1. zinc aluminate spinel, niobium incorporated on the zinc sublattice (NbZn), 1 of 8 replaced: EV93 (remark: doubtful: the moment doesn't fit the electron count, so bands are partly filled on this k-mesh) net spin moment of the cell 2.492 μB, largest spin moment on one atom 1.849 μB
2. Y6SiC2I6 (space group C2/m): TPSSh calculated band gap 0.91 eV
3. NaCaP (space group F-43m), (110)-oriented surface, 4.7 Å thick: HSE06 electron affinity 2.19 eV
4. Sr4ZnHg3O8 (space group R-3m): MACE-MPA-0+D3(BJ) (machine-learned potential) bulk modulus 62 GPa
5. Al4Ni3Ag (space group P-4m2): PBEsol volume 13.2 Å³ per atom
6. Fe3Co (space group I4/mmm), neutral cobalt-site vacancy (VCo), 32-atom supercell: PBEsol density of states within about 0.4 eV of the Fermi level 0.846 states/eV per atom, spin polarisation near the Fermi level 9.54 %, net spin moment of the cell 69.4 μB, largest spin moment on one atom 2.587 μB
7. MoRu2Al (space group P4/mmm), (110)-oriented surface, 4.2 Å thick: r²SCAN mean distance to the nearest neighbour 2.551 Å, distance between the film's outermost nuclei 2.244 Å, shortest distance between two atoms 2.521 Å
8. HfNiGe2 (space group P4/nmm): PBEsol elastic constant C33 199.2 GPa, elastic constant C44 97.17 GPa, Poisson's ratio (Hill average) 0.269, longitudinal speed of sound in a polycrystal 4.838 km/s, transverse speed of sound in a polycrystal 2.722 km/s, elastic Debye temperature 361.8 K